DFT results

compound  space group  case  functional  remark  result
simmonsite (Na2LiAlF6)  -  (001) facet, terminated by F over 2 Na, from the bulk band edges  HSE06  -  ionization energy 9.12 eV
potassium gold phosphide (K2AuP)  Cmcm, no. 63  sulfur at the phosphorus position, defect formation energy minimized over growth conditions  r2SCAN+rVV10 with HSE06 band edges  -  formation energy E_f of the defect with charge +1 for a Fermi level at the top of the valence band 0.10 eV; formation energy E_f of the defect with charge 0 for a Fermi level at the top of the valence band 1.55 eV; formation energy E_f of the defect with charge -1 for a Fermi level at the top of the valence band 3.20 eV
SrGeO3  P-1  Ge vacancy, site 2i at 0.25 0.79 0.71  r2SCAN with HSE06 band edges  -  unpaired electron number in the q = +2 state 0.00; unpaired electron number in the q = +1 state 1; unpaired electron number in the q = 0 state 0.00; unpaired electron number in the q = -1 state 1; unpaired electron number in the q = -2 state 0.00; unpaired electron number in the q = -3 state 1
baghdadite (Ca3ZrSi2O9)  -  phosphorus at the silicon position, at (0.4, 0.14, 0.81) on a 4e lattice site  r2SCAN with HSE06 band edges  further charges may be stable  charge-state transition level (+/0) referenced to the VBM 4.90 eV; donor ionization energy (+/0) 1.44 eV; acceptor ionization energy (0/−) 4.93 eV; charge-state transition level (0/−) under the CBM 1.41 eV
Bi10Mo3O24  C2  Cl on O's site, site 4c at 0.18 0.14 0.84  r2SCAN with HSE06 band edges  further charges may be stable  300 K emission peak width (FWHM) for capture of a VBM hole by the 0 charge state 0.59 eV
L10 FePt  P4/mmm, no. 123  isolated Sr solute atom  r²SCAN  it replaces Fe  dissolution enthalpy under solute-saturated conditions 3.58 eV; change in volume on solute incorporation 16.6 Å³ per solute atom
Sr2CaBN3  P4/mmm, no. 123  oxygen at the nitrogen position, 1a (0, 0, 0)  r2SCAN with HSE06 band edges  further charges may be stable  charge-state transition level (+/0) referenced to the VBM 1.70 eV; donor ionization energy (+/0) 0.00 eV
monoclinic HfO2  -  silicon at the hafnium position next to titanium at the hafnium position  PBE0  some electrons of Si_Hf–Ti_Hf(-3) may be the host's own; Si_Hf–Ti_Hf(-4) may not be converged  charge-state transition level (3−/4−) referenced to the VBM 5.97 eV
double perovskite Ba2CaIrO6(111) surface  -  terminated by a half layer of Ca over Ba  r²SCAN  -  tensile surface stress τ averaged over in-plane directions 0.8 N/m
MnSb2F8  C2/m, no. 12  -  HSE06  -  calculated monolayer band gap 5.25 eV
GaGeO3  P-31m, no. 162  gallium vacancy  r2SCAN with HSE06 band edges  -  charge-state transition level (2−/3−) referenced to the VBM 2.51 eV; charge-state transition level (2−/3−) under the CBM 1.42 eV
intermetallic Mg2NbRh3(0001) surface  P-3m1, no. 164  terminated by Rh over Mg and, on the other side, terminated by Mg over Rh  r²SCAN  -  averaged surface energy E_surf 1.87 J/m2; half the trace of the mean surface stress tensor (tensile positive) 1.0 N/m
zinc telluride (ZnTe)  -  zinc vacancy, defect formation energy minimized over growth conditions  r2SCAN+rVV10 with HSE06 band edges  further charges may be stable  formation energy E_f of the defect with charge +2 for a Fermi level at the top of the valence band 2.19 eV; formation energy E_f of the defect with charge -1 for a Fermi level at the top of the valence band 1.83 eV; formation energy E_f of the defect with charge -2 for a Fermi level at the top of the valence band 2.53 eV
Ca(N3)2  Fddd, no. 70  carbon at the nitrogen position, Wyckoff site 16g, x = 0.12, y = 0.12, z = 0.5  r2SCAN with HSE06 band edges  further charges may be stable  300 K emission peak width (FWHM) for capture of a CBM electron by the 0 charge state 0.58 eV
BaRh2GeP(101) surface  I4mm, no. 107  terminated by P over Rh  r²SCAN  -  work function Φ 4.24 eV
3R-MoTe2  -  molybdenum vacancy, defect formation energy minimized over growth conditions  r2SCAN+rVV10 with HSE06 band edges  further charges may be stable  formation energy with the Fermi level at midgap 2.83 eV
lanthanum zirconium fluoride (LaZr2F11)  Ibam, no. 72  (100) facet, terminated by 2 F over ZrF, from the bulk band edges  HSE06  -  electron affinity (EA) 3.22 eV
yttrium copper antimonide (Y3Cu3Sb4)  I-43d, no. 220  yttrium on the copper site  r2SCAN with HSE06 band edges  further charges may be stable  unpaired electron number in the q = +2 state 0.00; unpaired electron number in the q = +1 state 1
rubidium manganese oxide (Rb2Mn3O4)  C2/c, no. 15  (110) facet, terminated by Rb over O  r2SCAN+U  -  specific surface energy 0.47 J/m2
TbBi2O4Br  P4/mmm, no. 123  terbium on the bismuth site, defect formation energy minimized over growth conditions  r2SCAN with HSE06 band edges  further charges may be stable  formation energy E_f of the defect with charge 0 for a Fermi level at the top of the valence band 0.15 eV
palladium platinum selenide (PdPt3Se8)  R-3m, no. 166  -  r2SCAN+rVV10  -  E_exf 20.3 meV Å⁻²; exfoliation energy 80 meV atom⁻¹; exfoliation energy for a more favorable stacking order 23.1 meV Å⁻²
Be5Te3Se2  I-4m2  Te vacancy, site 4f at 0 0.5 0.64  r2SCAN with HSE06 band edges  -  unpaired electron number in the q = +2 state 0.00; unpaired electron number in the q = +1 state 1; unpaired electron number in the q = 0 state 0.00; unpaired electron number in the q = -1 state 1; unpaired electron number in the q = -2 state 0.00
intermetallic YbPdIn2(010) surface  Cmcm, no. 63  terminated by Pd over 2 In  r²SCAN  -  specific surface energy 1.03 J/m2
Ge4Se3S  P-1, no. 2  neutral sulfur vacancy, in the sulfur-rich limit  r2SCAN+rVV10  -  E_f 2.55 eV
cadmium beryllium telluride (CdBeTe2)  I-42d, no. 122  self-trapped hole polaron  r2SCAN+rVV10  no self-trapped carrier was found  E_ST 0.00 eV
YAlO3 perovskite  -  aluminum interstitial, defect formation energy minimized over growth conditions  r2SCAN with HSE06 band edges  further charges may be stable  formation energy E_f of the defect with charge +3 for a Fermi level at the top of the valence band -6.00 eV; formation energy E_f of the defect with charge +2 for a Fermi level at the top of the valence band -1.30 eV; formation energy E_f of the defect with charge +1 for a Fermi level at the top of the valence band 3.59 eV
9R-BaSiO3  -  silicon vacancy, Wyckoff position 6c at (0, 0, 0.38)  r2SCAN with HSE06 band edges  -  ZPL of the conduction-band-to-defect transition (initial charge state -3) 3.64 eV; relaxation energy for electron capture in charge state -3 0.96 eV; ⟨ħω⟩ (e⁻ capture, initial q = -3) 61 meV; S (Huang–Rhys, lower bound) for e⁻ capture at q = -3 15.7; classical activation energy for non-radiative electron capture by a centre of charge -3 1.88 eV; peak emission energy E_em for electron capture at charge -3 (if radiative) 2.68 eV
sulvanite-type Cu3VTe4  -  neutral copper vacancy, in the copper-rich limit  r2SCAN+rVV10  -  formation energy before geometry optimization 0.95 eV
nickel rhodium fluoride (NiRh2F11)  Iba2, no. 45  -  HSE06  -  calculated monolayer band gap 0.43 eV
double perovskite Sr2YTaO6  -  tantalum vacancy, defect formation energy minimized over growth conditions  r2SCAN with HSE06 band edges  -  formation energy E_f of the defect with charge -5 for a Fermi level at the top of the valence band 18.84 eV
Ca4SiN4  P21/c, no. 14  nitrogen on the silicon site  r2SCAN with HSE06 band edges  -  unpaired electron number in the q = +1 state 0.00; unpaired electron number in the q = 0 state 1
δ-Mn2GeO4(111) surface  -  terminated by 2 O over MnO  r2SCAN+U  -  local magnetic moment of the topmost Mn atoms 4.00 μB